Calculated properties

Calculations on the H_i–Ge_Si center in c-Si (charge 0, spin 1/2, about C3v symmetry, nucleus: Si with 4 Si at 2.34 to 2.36 Å, 5.66 Å from the atom with the most spin, mean of 3 alike) with r2SCAN on HSE06 geometries (remark: this charge is never the stable one; probably depends on the cell's size; the isotropic part lacks core polarization) yield a ²⁹Si isotropic hyperfine coupling constant of -28.9 MHz and a ²⁹Si anisotropic hyperfine parameter b (with A∥ = a + 2b) of -1.01 MHz.

Calculations on the C_Si–B_Si center in beta-Si3N4 (charge +1, spin 1, about Cs symmetry, nucleus: Si with 4 N at 1.70 to 1.81 Å, 1.81 Å from the atom with the most spin) with r2SCAN on HSE06 geometries (remark: the isotropic part lacks core polarization) yield a ²⁹Si isotropic hyperfine coupling constant of 22.9 MHz and a ²⁹Si anisotropic hyperfine parameter b (with A∥ = a + 2b) of 0.55 MHz.

Calculations on the Sn_Si–C_Si center in α-quartz SiO2 (charge +1, spin 1/2, about C1 symmetry, nucleus: Si with 4 O at 1.61 to 1.62 Å, 3.44 Å from the atom with the most spin) with HSE06 (remark: the isotropic part lacks core polarization) yield a ²⁹Si isotropic hyperfine coupling constant of 1.82 MHz and a ²⁹Si anisotropic hyperfine parameter b (with A∥ = a + 2b) of -0.49 MHz.

With r2SCAN on HSE06 geometries, we obtain for the V_Si–F_C center in 4H-SiC (P63mc) (4H polytype, charge +2, spin 3/2, on the hexagonal site of Si and the quasi-cubic site of C, about Cs symmetry, nucleus: Si with 4 C at 1.85 to 1.90 Å, 1.85 Å from the atom with the most spin, mean of 2 alike, the lower in isotropic coupling's size of 2 such) (remark: a state with opposed spins is lower; not HSE06's ground state; the isotropic part lacks core polarization) a ²⁹Si isotropic hyperfine coupling constant of 11.1 MHz and a ²⁹Si anisotropic hyperfine parameter b (with A∥ = a + 2b) of 0.10 MHz.

Calculations on Zn on Si's site in Si2N2O (Cmc21) (charge -1, spin 1/2, about C1 symmetry, nucleus: Si with 1 O at 1.62 Å and 3 N at 1.71 to 1.73 Å, 1.73 Å from the atom with the most spin, the higher in isotropic coupling's size of 2 such) with DD-PBE0 on HSE06 geometries (remark: the isotropic part lacks core polarization) yield a ²⁹Si isotropic hyperfine coupling constant of 31.0 MHz and a ²⁹Si anisotropic hyperfine parameter b (with A∥ = a + 2b) of -0.46 MHz.

Calculations on a vacancy of Ge next to a vacancy of Si in zinc-blende SiGe (F-43m) (an ordered alloy, charge -1, spin 1/2, about C1 symmetry, nucleus: Si with 4 Ge at 2.39 to 2.42 Å, 2.39 Å from the atom with the most spin) with HSE06 (remark: the ground state is unsure; sensitive to the k-mesh; the isotropic part lacks core polarization) yield a ²⁹Si isotropic hyperfine coupling constant of -18.0 MHz and a ²⁹Si anisotropic hyperfine parameter b (with A∥ = a + 2b) of -4.83 MHz.

With r2SCAN on HSE06 geometries, we obtain for the V_O–N_O center in hafnon (HfSiO4) (charge +2, spin 1/2, about Cs symmetry, nucleus: Si with 3 O at 1.63 Å and 1 N at 1.77 Å, 1.77 Å from the atom with the most spin) (remark: the isotropic part lacks core polarization) a ²⁹Si isotropic hyperfine coupling constant of 32.9 MHz and a ²⁹Si anisotropic hyperfine parameter b (with A∥ = a + 2b) of 0.90 MHz.